Computed values

MS1 gives the point defect Pd_Mo[0] (next to 1 Mo and 11 Pd) in intermetallic Mo3Pd13 [Amm2, No. 38] (32-site supercell) an electronic DOS in a window of about ±0.4 eV centered on the Fermi energy of 0.955 states/eV per atom.